First-principles data

rev-vdW-DF2 run on Au2 Rh1 Sr8 [No. 12] finished: computed VBM–CBM gap = 0.00 eV
TPSSh run on β-NaFeO2-type ZnGeN2 finished: computed widest DOS gap near the Fermi level E_F = 2.696 eV, computed electronic gap between occupied and empty levels = 2.696 eV; vs experiment: band gap = 3.3 eV (orthorhombic, direct)
SevenNet-l3i5 (machine-learned potential) run on HfTa5Mo4 [P4/mmm] finished: wavenumber of the lowest-lying optical phonon at the Brillouin zone centre (negative if imaginary) = 37.39 1/cm
DFT-r2SCAN run on SrCuGa2Al [I-4m2], Ni substituting for Cu, 1 in 5 finished: density of states within about 0.4 eV of the Fermi energy = 0.390 states/eV per atom
optB86b-vdW run on Pb1 Po2 Sn1(11-20) [No. 166], 9.2 Å thick layer finished: electron affinity (EA) = 4.18 eV
HSEsol run on F3 In1 Tl1 [No. 139] finished: computed VBM–CBM gap = 3.48 eV
r2SCAN+D4 run on I6 K2 La1 Rb1 [No. 146], neutral missing K atom (v(K)) (site 1 of 2), 30-atom host supercell, chemical potentials taken from the elemental phases (remark: doubtful: it includes the strain energy of another functional's geometry) finished: formation energy = 4.72 eV
DFT-r2SCAN run on Sn2HfSiO6 [R3], sheet, 4 layers finished: computed VBM–CBM gap = 2.27 eV
HISS run on Al4 Fe2 Sc1 [No. 139], neutral missing Sc atom (v(Sc)), 28-atom supercell finished: density of states within about 0.4 eV of the Fermi energy = 0.303 states/eV per atom, DOS spin polarization near E_F = -24.65 %, cell spin magnetic moment = 18.8 μB, largest local spin magnetic moment μ_spin = 2.836 μB
mTASK run on V4 W1(0001) [No. 166], 13.0 Å thick layer (remark: doubtful) finished: work function φ = 3.16 eV
rMS-RPBEl run on Ge1 Pd1 Ti1(11-20) [No. 187], 4.3 Å thick layer finished: work function φ = 4.38 eV
DFT-PBEsol run on Sr3Pd4Sn7 [P-1], Ag substituting for Pd (5-fold site), 1 in 8 finished: density of states within about 0.4 eV of the Fermi energy = 0.450 states/eV per atom
SCAN run on In2TeS4 [I4/m], (100) surface, 14.5 Å film finished: electron affinity (EA) = 4.59 eV
DFT-HSE06 run on ordered Mg0.5Zn0.5La(110) [No. 123], 8.0 Å thick layer finished: computed VBM–CBM gap = 0.00 eV
rev-vdW-DF2 run on Nb1 O4 W1 [No. 109], neutral missing W atom (v(W)), 36-atom supercell finished: density of states within about 0.4 eV of the Fermi energy = 0.298 states/eV per atom
DFT (LDA) run on Mo1 Te8 Ti2 W1 [No. 187], neutral Te on the W site (Te(W)), 48-atom supercell finished: density of states within about 0.4 eV of the Fermi energy = 0.523 states/eV per atom